DFT results

DFT-PBEsol predicts that IrAl5 [No. 123] has a theoretical VBM–CBM gap of 0.00 eV.
DFT-PBEsol gives Ba2Ca2SeSTe2 [No. 6] (1/1 SL) (remark: doubtful) an effective mass of electrons of 0.37 m₀.